First-principles data

[r²SCAN+rVV10] β-TeI (31-5) (C2/m, No. 12): surface formation energy = 0.2 J/m^2